Calculated properties

## RhAg8 [I4/mmm], (001) surface, 4.1 Å film
N12 results
remark: doubtful: it includes the strain energy of another functional's geometry
surface energy per unit area: 1.10 J m⁻²